Computed values

Calculations on FeAsSe [P21/c] (temperature: 300) with Boltzmann equation in PET-MAD, on a structure that the potential relaxed and DFT didn't yield an off-diagonal share of the lattice thermal conductivity at room temperature in an MLIP-based BTE calculation of 1 %, a relative weight of the four-phonon channel in the scattering of phonons that carry heat, from MLIP-based Boltzmann transport at room temperature of 3 % and a phonon mean free path at 50% cumulative lattice thermal conductivity at room temperature (BTE, machine-learning potential) of 63.9 nm.
With Boltzmann equation in PET-MAD, on a structure that the potential relaxed and DFT didn't, we obtain for the potassium lithium titanium telluride K2Li2TiTe4 [#132] (temperature: 300) an off-diagonal share of the lattice thermal conductivity at room temperature in an MLIP-based BTE calculation of 26 %, a relative weight of the four-phonon channel in the scattering of phonons that carry heat, from MLIP-based Boltzmann transport at room temperature of 28 % and a phonon mean free path at 50% cumulative lattice thermal conductivity at room temperature (BTE, machine-learning potential) of 5.4 nm.
Calculations on BS [#87] (temperature: 300) with Boltzmann equation in PET-MAD, on a structure that the potential relaxed and DFT didn't yield an off-diagonal share of the lattice thermal conductivity at room temperature in an MLIP-based BTE calculation of 0.0 %, a relative weight of the four-phonon channel in the scattering of phonons that carry heat, from MLIP-based Boltzmann transport at room temperature of 2 % and a phonon mean free path at 50% cumulative lattice thermal conductivity at room temperature (BTE, machine-learning potential) of 159.3 nm.
With Boltzmann equation in PET-MAD, on a structure that the potential relaxed and DFT didn't, we obtain for CaRh2O4 [Fd-3m] (temperature: 300) an off-diagonal share of the lattice thermal conductivity at room temperature in an MLIP-based BTE calculation of 5 %, a relative weight of the four-phonon channel in the scattering of phonons that carry heat, from MLIP-based Boltzmann transport at room temperature of 2 % and a phonon mean free path at 50% cumulative lattice thermal conductivity at room temperature (BTE, machine-learning potential) of 62.4 nm.
With Boltzmann equation in PET-MAD, on a structure that the potential relaxed and DFT didn't, we obtain for the cesium magnesium fluoride Cs2MgF4 [#139] (temperature: 300) an off-diagonal share of the lattice thermal conductivity at room temperature in an MLIP-based BTE calculation of 9 %, a relative weight of the four-phonon channel in the scattering of phonons that carry heat, from MLIP-based Boltzmann transport at room temperature of 10 % and a phonon mean free path at 50% cumulative lattice thermal conductivity at room temperature (BTE, machine-learning potential) of 12.4 nm.
Calculations on wolframite-type GaTaO4 (temperature: 300) with Boltzmann equation in PET-MAD, on a structure that the potential relaxed and DFT didn't yield an off-diagonal share of the lattice thermal conductivity at room temperature in an MLIP-based BTE calculation of 5 %, a relative weight of the four-phonon channel in the scattering of phonons that carry heat, from MLIP-based Boltzmann transport at room temperature of 4 % and a phonon mean free path at 50% cumulative lattice thermal conductivity at room temperature (BTE, machine-learning potential) of 32.7 nm.
With Boltzmann equation in PET-MAD, on a structure that the potential relaxed and DFT didn't, we obtain for the potassium calcium osmium oxide K2CaOsO6 [#225] (temperature: 300) an off-diagonal share of the lattice thermal conductivity at room temperature in an MLIP-based BTE calculation of 5 %, a relative weight of the four-phonon channel in the scattering of phonons that carry heat, from MLIP-based Boltzmann transport at room temperature of 31 % and a phonon mean free path at 50% cumulative lattice thermal conductivity at room temperature (BTE, machine-learning potential) of 30.0 nm.
Calculations on the lithium phosphide LiP4 [#12] (temperature: 300) with Boltzmann equation in PET-MAD, on a structure that the potential relaxed and DFT didn't yield an off-diagonal share of the lattice thermal conductivity at room temperature in an MLIP-based BTE calculation of 2 %, a relative weight of the four-phonon channel in the scattering of phonons that carry heat, from MLIP-based Boltzmann transport at room temperature of 21 % and a phonon mean free path at 50% cumulative lattice thermal conductivity at room temperature (BTE, machine-learning potential) of 40.2 nm.
Calculations on the lanthanum yttrium sulfide LaYS3 [#62] (temperature: 300) with Boltzmann equation in PET-MAD, on a structure that the potential relaxed and DFT didn't yield an off-diagonal share of the lattice thermal conductivity at room temperature in an MLIP-based BTE calculation of 9 %, a relative weight of the four-phonon channel in the scattering of phonons that carry heat, from MLIP-based Boltzmann transport at room temperature of 4 % and a phonon mean free path at 50% cumulative lattice thermal conductivity at room temperature (BTE, machine-learning potential) of 22.3 nm.
Calculations on the potassium cadmium phosphide K4CdP2 [#166] (temperature: 300) with Boltzmann equation in PET-MAD, on a structure that the potential relaxed and DFT didn't yield an off-diagonal share of the lattice thermal conductivity at room temperature in an MLIP-based BTE calculation of 12 %, a relative weight of the four-phonon channel in the scattering of phonons that carry heat, from MLIP-based Boltzmann transport at room temperature of 12 % and a phonon mean free path at 50% cumulative lattice thermal conductivity at room temperature (BTE, machine-learning potential) of 15.9 nm.
Calculations on RbPN2 [#122] (temperature: 300) with Boltzmann equation in PET-MAD, on a structure that the potential relaxed and DFT didn't yield an off-diagonal share of the lattice thermal conductivity at room temperature in an MLIP-based BTE calculation of 12 %, a relative weight of the four-phonon channel in the scattering of phonons that carry heat, from MLIP-based Boltzmann transport at room temperature of 25 % and a phonon mean free path at 50% cumulative lattice thermal conductivity at room temperature (BTE, machine-learning potential) of 3.9 nm.
With Boltzmann equation in PET-MAD, on a structure that the potential relaxed and DFT didn't, we obtain for the calcium copper beryllium arsenide Ca2CuBe2As3 [#156] (temperature: 300) an off-diagonal share of the lattice thermal conductivity at room temperature in an MLIP-based BTE calculation of 2 %, a relative weight of the four-phonon channel in the scattering of phonons that carry heat, from MLIP-based Boltzmann transport at room temperature of 8 % and a phonon mean free path at 50% cumulative lattice thermal conductivity at room temperature (BTE, machine-learning potential) of 25.4 nm.